DFT results

1. BaNi2F6 (space group P-31m), temperature: 300: Boltzmann equation in the hybrid HSE06 (remark: without scattering by spins) mean lattice thermal conductivity at 300 K by the Boltzmann equation in HSE06 3.17 W/(m K), lattice thermal conductivity in its worst direction at 300 K by the Boltzmann equation in HSE06 2.73 W/(m K), ratio of the best direction's lattice thermal conductivity to the worst's at 300 K by the Boltzmann equation in HSE06 1.24
2. Nb3LiO8 (space group No. 14), temperature: 300: Boltzmann equation in the hybrid HSE06 mean lattice thermal conductivity at 300 K by the Boltzmann equation in HSE06 2.44 W/(m K), lattice thermal conductivity in its worst direction at 300 K by the Boltzmann equation in HSE06 1.97 W/(m K), ratio of the best direction's lattice thermal conductivity to the worst's at 300 K by the Boltzmann equation in HSE06 1.56, mean width of the phonons, as a share of their frequency, at 300 K by the Boltzmann equation in HSE06 4.12 %, share of the lattice thermal conductivity that is tunnelling between modes at 300 K by the Boltzmann equation in HSE06 30.15 %
3. NiMg3O4 (space group No. 221), temperature: 300: Boltzmann equation in the hybrid HSE06 (remark: without scattering by spins) mean lattice thermal conductivity at 300 K by the Boltzmann equation in HSE06 37.68 W/(m K), ratio of the best direction's lattice thermal conductivity to the worst's at 300 K by the Boltzmann equation in HSE06 1.00
4. Al2MgSiN4 (space group No. 31), temperature: 300: Boltzmann equation in the hybrid HSE06 mean lattice thermal conductivity at 300 K by the Boltzmann equation in HSE06 102.57 W/(m K), lattice thermal conductivity in its worst direction at 300 K by the Boltzmann equation in HSE06 100.33 W/(m K), ratio of the best direction's lattice thermal conductivity to the worst's at 300 K by the Boltzmann equation in HSE06 1.05, mean width of the phonons, as a share of their frequency, at 300 K by the Boltzmann equation in HSE06 0.30 %, share of the lattice thermal conductivity that is tunnelling between modes at 300 K by the Boltzmann equation in HSE06 0.00 %
5. In2HgS4 thiospinel, temperature: 300: Boltzmann equation in the hybrid HSE06 mean lattice thermal conductivity at 300 K by the Boltzmann equation in HSE06 1.90 W/(m K), lattice thermal conductivity in its worst direction at 300 K by the Boltzmann equation in HSE06 1.90 W/(m K), ratio of the best direction's lattice thermal conductivity to the worst's at 300 K by the Boltzmann equation in HSE06 1.00, mean width of the phonons, as a share of their frequency, at 300 K by the Boltzmann equation in HSE06 3.84 %, share of the lattice thermal conductivity that is tunnelling between modes at 300 K by the Boltzmann equation in HSE06 14.65 %
6. Sc2GeTe4 (space group No. 12), temperature: 300: Boltzmann equation in the hybrid HSE06 mean lattice thermal conductivity at 300 K by the Boltzmann equation in HSE06 1.09 W/(m K), lattice thermal conductivity in its worst direction at 300 K by the Boltzmann equation in HSE06 0.81 W/(m K), ratio of the best direction's lattice thermal conductivity to the worst's at 300 K by the Boltzmann equation in HSE06 1.77, mean width of the phonons, as a share of their frequency, in HSE06 at 300 K 6.2 %, share of the lattice thermal conductivity that is tunnelling between modes at 300 K by the Boltzmann equation in HSE06 18.28 %
7. dolomite (CaMgC2O6), temperature: 300: Boltzmann equation in the hybrid HSE06 mean lattice thermal conductivity at 300 K by the Boltzmann equation in HSE06 6.98 W/(m K), lattice thermal conductivity in its worst direction at 300 K by the Boltzmann equation in HSE06 6.18 W/(m K), ratio of the best direction's lattice thermal conductivity to the worst's at 300 K by the Boltzmann equation in HSE06 1.19, mean width of the phonons, as a share of their frequency, at 300 K by the Boltzmann equation in HSE06 1.59 %, share of the lattice thermal conductivity that is tunnelling between modes at 300 K by the Boltzmann equation in HSE06 4.95 % [observed: thermal conductivity = 5.51 W/(m K) (dolomite, average over directions)]
8. Ru2ThP2 (space group No. 62), temperature: 300: Boltzmann equation in the hybrid HSE06 mean lattice thermal conductivity at 300 K by the Boltzmann equation in HSE06 11.01 W/(m K), lattice thermal conductivity in its worst direction at 300 K by the Boltzmann equation in HSE06 8.96 W/(m K), ratio of the best direction's lattice thermal conductivity to the worst's at 300 K by the Boltzmann equation in HSE06 1.51, mean width of the phonons, as a share of their frequency, at 300 K by the Boltzmann equation in HSE06 0.74 %, share of the lattice thermal conductivity that is tunnelling between modes at 300 K by the Boltzmann equation in HSE06 1.50 %